Calculated properties

Calculations on the (010) orthorhombic TaTiO4 surface (Cmmm, No. 65) (10.2 Å thick layer) with PBE yield a surface energy σ of 0.45 J/m².
With r2SCAN, we obtain for the (10-10) wurtzite AlN surface (16.2 Å thick layer) a surface energy σ of 2.45 J/m².
With r2SCAN+rVV10, we obtain for a two-dimensional crystal of orthorhombic MnOF (Pnma, No. 62) (1 monolayer) a magnetic moment per atom of 1.33 μB/atom.
With revPBE+D3, we obtain for the (001) surface of SnS2 (Fd-3m) (10.5 Å film) a theoretical E_g (direct) of 1.029 eV. In experiments on bulk SnS2 (CdI2 type (C6), P-3m1), the smallest direct gap is 2.88 eV (direct transition, optical absorption).
Calculations on the (100) rutile SnO2 surface (4.8 Å thick layer) with HSEsol yield a theoretical band gap of 3.25 eV. Experiment gives bulk SnO2 (P42/mnm) a band gap of 3.6 eV (bulk).
With HSE06@PBE, we obtain for monoclinic GeS2 (C2/m, No. 12) a theoretical max. energy gap near E_F of 2.992 eV and a theoretical HOMO-LUMO energy gap ΔE_HL of 2.992 eV. Experiment gives GeS2 (phase not stated) a band gap of 3.4 eV.
Calculations on the (10-10) surface of Ti2InN3 (P-3m1) (8.0 Å film) with PBEsol yield a workfunction of 3.75 eV.
With PBE+SOC, we obtain for a two-dimensional crystal of ordered Sn0.5Ge0.5Te2 a workfunction of 5.01 eV.
Calculations on Ni4HfZrSi4 (Cmmm) with MACE-MPA-0 (machine-learned potential) yield an incompressibility of 160 GPa.
With r2SCAN, we obtain for the (0001) hexagonal V3S4 surface (P63/m, No. 176) (6.4 Å thick layer) a density of states N(E) averaged over approximately E_F ± 0.2 eV of 0.680 states/eV per atom.
With LDA, we obtain for Zn substituting for Pt in orthorhombic PtSi (Pnma) (25% Zn) a lattice parameter a of 5.529 Å, a b of 3.596 Å, a cell parameter along the c axis of 5.951 Å, an average distance from the impurity site to the 10 nearest atoms of 2.657 Å and a relative change in volume per atom of 0.188 %.
With PBEsol, we obtain for monoclinic ordered Ge0.5Sn0.5O2 (C2, No. 5) a mass density of 3.537 g/cc, an average nearest-neighbour interatomic distance of 1.820 Å, a lattice parameter a of 12.98 Å, a b of 5.204 Å, a cell parameter along the c axis of 9.598 Å and a lattice angle β of the conventional cell of 132.3 deg.